First-principles data

With PBEsol, we obtain for Ba2Cu2CoO2S2 (#139) (at 9 GPa) a calculated E_gap of 0.00 eV. Calculations on Cs5AgI4 (#139) with PET-MAD-S 1.6 (machine-learned potential) (remark: without LO-TO splitting) yield a highest Γ-point phonon frequency of 70 1/cm.